| crystal | symmetry | functional | result |
|---|---|---|---|
| Ti2AgAl3 | #10 | HSE06 | volume 16.1 Å³/atom |
| Sc2ZrN | Immm | HSE06 | density of states within about 0.2 eV of the Fermi level 0.594 states/eV per atom; mean Fermi velocity 3.483 10⁵ m/s |
| KGaH2 | #63 | PET-OMAD-S (machine-learned potential) | bulk modulus 19 GPa |
| Sr3Bi2S4Te2 | #166 | r2SCAN+D3(BJ) | hole mass (harmonic mean over directions) 0.882 m_e |